Relaxed structures from a DFT study of interstitial Li at the As core of the 90° Shockley partial in GaAs (F-43m)

They can include metastable forms and reference structures, such as a clean host or a free molecule. Learned potentials proposed many of the starting structures, and made any amorphous part.

The defect in the dipole's cell (As288Ga288Li, charge +1), relaxed in r2SCAN:
577
Lattice="19.6274 -19.6999 0.0151 21.968 19.6999 -0.0305 0 0 16.0337" pbc="T T T"
Ga 22.721 -15.983 0.012
As 15.676 -13.533 0.01
As 22.621 -13.53 0.011
Ga 17.995 -12.708 0.012
Ga 24.901 -12.666 0.007
As 10.972 -10.272 0.018
As 17.963 -10.25 0.012
As 24.876 -10.226 0.008
Ga 20.281 -9.432 0.011
Ga 27.179 -9.421 0
As 20.312 -6.976 0.015
As 27.199 -6.979 0.012
Ga 22.628 -6.152 0.014
Ga 29.505 -6.187 0.028
Ga 8.596 -6.129 0.016
Ga 15.692 -6.15 0.007
As 8.506 -3.664 0.019
As 15.812 -3.69 0.007
As 22.733 -3.697 0.019
As 29.554 -3.741 0.03
Ga 3.817 -2.87 0.01
Ga 18.172 -2.876 0.014
Ga 25.047 -2.864 0.013
As 18.499 -0.429 0.013
As 25.323 -0.416 0.016
Ga 1.13 0.425 0.011
Ga 20.824 0.426 0.003
As 28.12 2.823 0.008
As 35.45 2.818 0.003
As 21.132 2.871 0.007
As 14.346 3.004 0.003
Ga 23.47 3.705 0.007
Ga 37.756 3.712 -0.016
Ga 16.638 3.755 0.005
As 30.584 6.075 0.021
As 16.707 6.187 0.009
As 23.577 6.161 0.005
Ga 32.922 6.933 -0.008
Ga 19.003 6.994 0.002
Ga 25.908 6.973 0.009
As 12.13 9.427 -0.01
As 19.023 9.439 0.001
As 25.944 9.436 0
Ga 14.43 10.219 0.022
Ga 21.321 10.265 -0.005
Ga 28.27 10.255 0.008
As 21.285 12.72 -0.014
As 28.247 12.723 -0.008
Ga 16.695 13.464 -0.012
Ga 23.587 13.541 -0.015
As 23.482 15.999 -0.026
Ga 18.865 16.793 -0.019
As 3.478 -0.414 0.065
Ga 7.897 0.429 0.071
Ga 30.533 3.575 0.07
As 14.406 12.655 0.051
Ga 31.867 -3.02 0.176
Ga 13.888 0.622 0.255
As 32.409 -0.631 0.663
Ga 11.616 0.624 1.339
As 34.707 -0.622 1.726
As 12.227 -3.578 1.867
As 10.959 2.942 1.91
As 16.99 -16.817 2.007
Ga 19.289 -15.978 2.013
As 19.169 -13.528 2.013
As 26.041 -13.495 1.996
Ga 14.462 -12.752 2.014
Ga 21.471 -12.705 2.013
As 14.458 -10.268 2.011
As 21.435 -10.252 2.013
As 28.304 -10.247 1.999
Ga 30.615 -9.497 2.009
Ga 9.81 -9.405 2.025
Ga 16.792 -9.439 2.018
Ga 23.737 -9.423 2.015
As 30.605 -7.075 2.014
As 16.829 -6.97 2.026
As 23.763 -6.974 2.016
As 9.823 -6.91 2.015
Ga 19.166 -6.157 2.022
Ga 26.069 -6.162 2.012
Ga 12.169 -6.067 1.95
As 5.027 -3.673 2.023
As 19.282 -3.697 2.032
As 26.152 -3.71 2.011
Ga 35.107 -3.036 1.992
Ga 21.618 -2.863 2.023
Ga 28.459 -2.915 2.022
Ga 14.662 -2.825 1.991
As 28.704 -0.457 1.954
As 21.889 -0.41 2.03
Ga 17.468 0.427 2.035
Ga 24.222 0.435 2.006
Ga 39.33 0.436 1.982
As 4.236 2.879 2.002
As 17.707 2.875 2.012
As 24.606 2.876 2.016
Ga 34.142 3.565 1.995
Ga 20.017 3.703 2.013
Ga 26.985 3.677 2.02
Ga 6.486 3.77 1.967
Ga 13.207 3.83 1.984
As 27.072 6.144 2.015
As 34.091 6.066 1.989
As 13.264 6.246 2.01
As 20.124 6.157 2.008
Ga 29.425 6.931 2.031
Ga 8.698 7.025 1.957
Ga 15.574 6.989 2.013
Ga 22.434 6.988 2.009
As 15.58 9.422 2.02
As 22.471 9.445 2.002
As 29.457 9.423 2.009
Ga 17.874 10.239 2.008
Ga 24.786 10.269 2.002
As 17.84 12.684 2.002
As 24.763 12.731 1.993
Ga 20.125 13.52 1.994
Ga 27.079 13.562 1.998
As 20.023 15.973 1.981
Ga 22.301 16.812 1.979
As 22.012 19.272 1.987
Ga 32.893 -6.299 2.1
Ga 7.345 -2.807 2.062
As 15.164 -0.404 2.074
Ga 4.646 0.435 2.061
As 31.689 2.756 2.11
As 32.855 -3.872 2.204
As 7.033 -0.349 2.203
Ga 30.977 0.38 2.378
As 11.749 -0.367 3.675
Ga 35.718 0.41 3.836
Ga 11.165 -2.768 3.923
As 38.108 -0.429 3.9
Ga 27.631 0.391 3.946
Ga 9.852 3.82 3.942
As 20.441 -16.82 4.018
Ga 22.727 -15.981 4.02
As 15.673 -13.543 4.012
As 22.615 -13.534 4.018
Ga 17.994 -12.716 4.015
Ga 24.903 -12.708 4.015
As 10.975 -10.269 4.023
As 17.966 -10.258 4.017
As 24.861 -10.266 4.017
Ga 27.157 -9.467 4.008
Ga 13.297 -9.398 4.007
Ga 20.284 -9.437 4.018
As 20.32 -6.981 4.02
As 27.153 -7.037 4.016
As 13.316 -6.906 3.989
Ga 29.464 -6.326 4.017
Ga 22.634 -6.15 4.019
Ga 15.671 -6.118 4.027
Ga 8.669 -6.022 4.026
As 29.447 -3.915 4.007
As 36.247 -3.769 4.013
As 22.746 -3.696 4.02
As 15.76 -3.648 4.041
As 8.692 -3.509 4.03
Ga 3.795 -2.883 4.019
Ga 18.141 -2.856 4.033
Ga 25.063 -2.871 4.014
As 3.471 -0.425 4.023
As 25.316 -0.418 4.007
Ga 1.15 0.431 4.003
As 28.132 2.823 4.037
As 14.283 2.887 3.973
As 21.134 2.875 4.021
As 35.419 2.852 3.975
As 7.57 2.998 3.993
Ga 16.584 3.693 4.012
Ga 23.469 3.712 4.016
Ga 37.754 3.699 3.969
As 16.681 6.142 4.015
As 9.841 6.245 3.956
As 23.585 6.172 4.013
Ga 32.931 6.936 4.002
Ga 12.135 7.029 4.013
Ga 18.983 6.964 4.013
Ga 25.917 6.992 4.012
As 19.014 9.414 4.008
As 12.127 9.451 4.017
As 25.964 9.461 4.005
Ga 14.441 10.195 4.033
Ga 21.312 10.249 4.007
Ga 28.296 10.294 4.004
As 21.279 12.705 3.999
As 28.303 12.78 3.995
Ga 16.694 13.482 4.008
Ga 23.58 13.528 3.996
As 23.468 15.985 3.987
Ga 18.861 16.817 3.97
As 18.466 -0.408 4.089
Ga 14.049 0.423 4.068
Ga 20.813 0.428 4.055
Ga 30.558 3.601 4.108
As 30.587 6.091 4.059
As 14.428 12.62 4.06
Ga 31.664 -3.049 4.204
Ga 8.054 0.615 4.266
As 31.135 -0.644 4.701
Ga 10.319 0.618 5.36
As 28.863 -0.616 5.8
As 34.812 -0.481 5.871
Ga 39.259 0.421 5.923
As 10.939 2.938 5.923
As 16.961 -16.825 6.009
Ga 19.269 -15.991 6.018
As 19.157 -13.537 6.023
As 26.041 -13.493 6.032
Ga 14.503 -12.706 6.016
Ga 21.463 -12.715 6.024
As 21.428 -10.261 6.025
As 14.481 -10.237 6.008
As 28.306 -10.247 6.013
Ga 30.609 -9.472 6.038
Ga 9.812 -9.404 6.027
Ga 16.811 -9.425 6.02
Ga 23.729 -9.434 6.02
As 16.847 -6.964 6.018
As 23.752 -6.986 6.025
As 30.602 -7.046 6.044
As 9.824 -6.91 6.028
Ga 19.181 -6.151 6.023
Ga 26.059 -6.192 6.023
Ga 12.168 -6.066 6.012
As 5.006 -3.7 6.015
As 19.302 -3.694 6.023
As 26.122 -3.747 6.026
As 12.218 -3.573 6.01
Ga 28.427 -3.019 5.998
Ga 21.641 -2.862 6.028
Ga 35.083 -2.946 5.993
Ga 7.316 -2.831 6.017
As 21.952 -0.414 6.037
Ga 4.495 0.44 6.046
Ga 24.281 0.438 6.027
As 4.232 2.89 6.012
As 17.686 2.869 6.025
As 24.606 2.883 6.023
Ga 13.229 3.737 5.983
Ga 20.008 3.695 6.023
Ga 26.967 3.695 6.012
Ga 34.233 3.683 6.017
Ga 6.496 3.772 6.025
As 34.152 6.148 6.001
As 13.252 6.179 6.004
As 20.118 6.152 6.02
As 27.069 6.158 6.019
Ga 8.704 7.019 5.976
Ga 15.557 6.961 6.02
Ga 22.432 6.98 6.017
Ga 29.412 6.973 6.032
As 15.579 9.395 6.03
As 22.468 9.438 6.012
As 29.45 9.45 6.015
Ga 17.872 10.223 6.01
Ga 24.784 10.255 6.011
As 17.845 12.668 6.001
As 24.755 12.716 6.001
Ga 20.122 13.529 5.997
Ga 27.07 13.54 5.995
As 20.016 15.987 5.98
Ga 22.296 16.824 5.985
As 21.991 19.285 5.962
Ga 32.904 -6.296 6.07
As 32.872 -3.867 6.124
Ga 14.626 -2.795 6.068
As 6.787 -0.41 6.104
Ga 17.307 0.429 6.09
As 31.906 2.82 6.109
As 14.911 -0.341 6.209
Ga 32.572 0.43 6.339
As 10.19 -0.395 7.682
Ga 10.823 -2.794 7.925
Ga 35.931 0.374 7.855
Ga 9.866 3.79 7.941
As 20.432 -16.821 8.025
Ga 22.72 -15.983 8.031
As 15.677 -13.535 8.024
As 22.62 -13.53 8.029
Ga 17.995 -12.708 8.029
Ga 24.9 -12.666 8.024
As 10.978 -10.256 8.034
As 17.966 -10.248 8.029
As 24.876 -10.226 8.026
Ga 13.31 -9.422 8.016
Ga 20.285 -9.429 8.03
Ga 27.179 -9.422 8.017
As 20.321 -6.971 8.032
As 27.199 -6.978 8.029
As 13.349 -6.946 7.996
Ga 29.506 -6.19 8.046
Ga 8.597 -6.128 8.034
Ga 15.697 -6.145 8.025
Ga 22.64 -6.146 8.033
As 36.237 -3.792 7.983
As 8.507 -3.664 8.038
As 15.817 -3.686 8.025
As 22.759 -3.687 8.034
As 29.558 -3.737 8.039
Ga 3.817 -2.87 8.028
Ga 18.178 -2.871 8.033
Ga 25.084 -2.861 8.034
As 18.509 -0.425 8.034
As 25.486 -0.418 7.965
As 38.239 -0.438 7.959
Ga 1.123 0.425 8.025
Ga 20.839 0.425 8.027
Ga 27.887 0.411 7.964
As 35.444 2.816 7.997
As 7.621 2.896 8.008
As 21.137 2.873 8.028
As 28.182 2.854 7.986
As 14.343 3.005 8.022
Ga 23.474 3.707 8.029
Ga 37.751 3.706 7.997
Ga 16.635 3.758 8.025
As 30.596 6.115 8.023
As 9.834 6.219 7.976
As 16.704 6.189 8.029
As 23.579 6.163 8.025
Ga 12.133 6.999 8.007
Ga 19.001 6.997 8.022
Ga 25.913 6.967 8.028
Ga 32.937 6.954 8.006
As 12.127 9.427 8.019
As 19.022 9.442 8.021
As 25.947 9.432 8.02
Ga 14.435 10.193 8.031
Ga 21.32 10.267 8.014
Ga 28.27 10.257 8.022
As 21.284 12.722 8.005
As 28.247 12.725 8.009
Ga 16.692 13.467 7.996
Ga 23.586 13.543 8.004
As 23.481 16.001 7.992
Ga 18.856 16.798 7.985
As 3.474 -0.414 8.08
Ga 7.897 0.43 8.093
Ga 30.583 3.633 8.057
As 14.417 12.62 8.051
Ga 31.88 -3.038 8.181
Ga 13.884 0.624 8.273
As 32.446 -0.639 8.561
Ga 11.612 0.624 9.364
As 34.729 -0.622 9.727
As 12.229 -3.577 9.885
As 10.958 2.943 9.93
As 16.981 -16.821 10.021
Ga 19.281 -15.981 10.03
As 19.167 -13.529 10.031
As 26.04 -13.492 10.015
Ga 14.467 -12.75 10.029
Ga 21.47 -12.704 10.031
As 14.463 -10.266 10.027
As 21.438 -10.25 10.031
As 28.301 -10.242 10.019
Ga 30.606 -9.479 10.034
Ga 9.815 -9.403 10.043
Ga 16.796 -9.436 10.035
Ga 23.741 -9.418 10.034
As 30.598 -7.053 10.046
As 16.836 -6.966 10.042
As 23.773 -6.968 10.035
As 9.825 -6.908 10.034
Ga 19.173 -6.153 10.038
Ga 26.08 -6.151 10.034
Ga 12.171 -6.066 9.968
As 5.025 -3.674 10.042
As 19.298 -3.692 10.046
As 26.179 -3.698 10.038
Ga 35.099 -3.042 9.998
Ga 21.639 -2.858 10.037
Ga 14.663 -2.824 10.008
As 21.959 -0.41 10.022
As 28.778 -0.448 10.049
Ga 17.468 0.43 10.049
Ga 24.327 0.424 9.986
Ga 39.293 0.428 9.98
As 4.235 2.88 10.02
As 17.707 2.879 10.03
As 24.638 2.87 10.023
Ga 27.024 3.645 10.03
Ga 34.144 3.562 9.996
Ga 20.017 3.706 10.03
Ga 6.484 3.772 9.986
Ga 13.205 3.832 10.003
As 27.087 6.123 10.028
As 34.1 6.067 9.999
As 13.264 6.247 10.03
As 20.124 6.159 10.026
Ga 29.427 6.945 10.035
Ga 8.697 7.03 9.977
Ga 15.573 6.991 10.035
Ga 22.434 6.989 10.027
As 15.578 9.424 10.043
As 22.471 9.447 10.02
As 29.458 9.431 10.024
Ga 17.87 10.246 10.024
Ga 24.786 10.268 10.019
As 17.833 12.692 10.017
As 24.761 12.731 10.011
Ga 20.118 13.526 10.009
Ga 27.078 13.562 10.016
As 20.011 15.978 9.992
Ga 22.291 16.815 9.992
As 21.988 19.274 9.991
Ga 32.905 -6.333 10.087
Ga 28.495 -2.904 10.053
Ga 7.343 -2.806 10.08
As 15.164 -0.403 10.09
Ga 4.641 0.435 10.078
As 31.696 2.784 10.086
As 32.873 -3.932 10.18
As 7.029 -0.348 10.222
Ga 31.082 0.37 10.268
As 11.752 -0.369 11.694
Ga 11.165 -2.769 11.941
As 38.115 -0.429 11.928
Ga 35.701 0.376 11.863
As 20.438 -16.818 12.033
Ga 22.725 -15.977 12.037
As 15.668 -13.554 12.029
As 22.618 -13.529 12.035
Ga 17.989 -12.721 12.033
Ga 24.908 -12.696 12.032
As 10.981 -10.268 12.042
As 17.965 -10.261 12.034
As 24.874 -10.25 12.035
Ga 13.301 -9.397 12.024
Ga 20.284 -9.438 12.036
Ga 27.17 -9.433 12.028
As 20.323 -6.981 12.037
As 27.182 -6.996 12.04
As 13.319 -6.906 12.006
Ga 29.485 -6.22 12.048
Ga 15.674 -6.117 12.043
Ga 22.638 -6.149 12.038
Ga 8.668 -6.022 12.044
As 36.239 -3.758 12.032
As 22.756 -3.696 12.038
As 8.691 -3.509 12.048
Ga 3.789 -2.882 12.034
Ga 18.146 -2.855 12.043
Ga 25.077 -2.875 12.048
As 3.459 -0.424 12.035
As 25.337 -0.426 12.029
Ga 1.134 0.429 12.011
Ga 20.839 0.425 12.043
As 35.404 2.826 11.983
As 14.283 2.886 11.989
As 21.145 2.873 12.029
As 7.57 3 12.011
Ga 16.582 3.697 12.03
Ga 23.485 3.701 12.028
Ga 37.738 3.684 11.988
Ga 9.851 3.823 11.961
As 16.679 6.147 12.036
As 9.842 6.249 11.973
As 23.591 6.163 12.024
Ga 32.953 6.937 12.017
Ga 12.134 7.036 12.03
Ga 18.982 6.968 12.029
Ga 25.924 6.982 12.023
As 19.01 9.419 12.024
As 12.127 9.459 12.033
As 25.966 9.453 12.018
Ga 21.309 10.253 12.023
Ga 28.296 10.291 12.024
As 21.273 12.709 12.014
As 28.303 12.778 12.014
Ga 16.687 13.494 12.025
Ga 23.574 13.531 12.011
As 23.461 15.987 12
Ga 18.857 16.822 11.988
As 29.507 -3.79 12.068
As 15.765 -3.647 12.055
As 32.272 -0.611 12.121
As 18.483 -0.408 12.09
Ga 27.672 0.316 12.128
Ga 14.051 0.423 12.085
As 28.161 2.801 12.072
Ga 30.582 3.677 12.085
As 30.595 6.135 12.075
Ga 14.44 10.209 12.056
As 14.421 12.633 12.081
Ga 31.766 -2.961 12.152
Ga 8.054 0.617 12.285
Li 30.384 0.979 12.945
Ga 10.317 0.619 13.373
Ga 39.267 0.417 13.945
As 10.939 2.938 13.939
As 16.956 -16.829 14.029
Ga 19.265 -15.992 14.035
As 19.157 -13.538 14.04
As 26.043 -13.488 14.048
Ga 14.494 -12.722 14.034
Ga 21.463 -12.713 14.041
As 21.43 -10.259 14.042
As 14.474 -10.249 14.025
As 28.31 -10.237 14.029
Ga 30.61 -9.451 14.05
Ga 9.813 -9.409 14.046
Ga 16.805 -9.432 14.036
Ga 23.732 -9.426 14.037
As 16.843 -6.97 14.033
As 23.759 -6.979 14.044
As 9.824 -6.914 14.045
Ga 19.176 -6.155 14.038
Ga 26.064 -6.167 14.045
Ga 12.167 -6.068 14.029
As 5.004 -3.701 14.029
As 19.296 -3.698 14.036
As 12.219 -3.574 14.026
Ga 21.634 -2.867 14.04
Ga 35.101 -2.936 14.036
Ga 7.313 -2.83 14.033
As 34.937 -0.47 13.998
As 21.933 -0.418 14.043
Ga 24.255 0.433 14.038
As 4.232 2.892 14.027
As 17.69 2.867 14.037
As 24.612 2.877 14.037
Ga 34.238 3.64 14.03
Ga 13.23 3.736 13.999
Ga 20.012 3.692 14.031
Ga 26.981 3.691 14.046
Ga 6.495 3.775 14.04
As 20.121 6.149 14.032
As 34.141 6.116 14.025
As 13.254 6.179 14.018
As 27.067 6.155 14.036
Ga 8.705 7.027 13.992
Ga 15.555 6.971 14.04
Ga 22.434 6.976 14.028
As 22.468 9.435 14.024
As 29.451 9.443 14.036
Ga 17.87 10.229 14.028
Ga 24.784 10.254 14.022
As 17.84 12.672 14.018
As 24.754 12.716 14.014
Ga 20.118 13.53 14.015
Ga 27.069 13.54 14.012
As 20.012 15.987 13.999
Ga 22.293 16.824 14.003
As 21.997 19.285 13.984
As 30.608 -7.022 14.058
Ga 32.904 -6.253 14.095
As 32.873 -3.824 14.14
As 26.149 -3.726 14.059
Ga 28.437 -2.892 14.058
Ga 14.628 -2.795 14.081
As 28.864 -0.525 14.089
As 6.781 -0.408 14.117
Ga 4.488 0.439 14.058
Ga 17.315 0.426 14.095
As 31.883 2.786 14.147
Ga 29.407 6.965 14.07
As 15.575 9.408 14.055
As 14.918 -0.342 14.221
Ga 32.622 0.331 14.355
As 10.189 -0.394 15.693
Ga 10.822 -2.793 15.94
Ga 27.661 0.381 15.948
As 20.433 -16.821 16.04
Ga 13.303 -9.431 16.032
As 13.344 -6.953 16.013
As 36.245 -3.8 16.018
As 38.292 -0.44 16.008
Ga 36.008 0.395 15.959
As 7.622 2.897 16.022
Ga 9.867 3.791 15.956
As 9.836 6.221 15.99
Ga 12.135 6.999 16.018
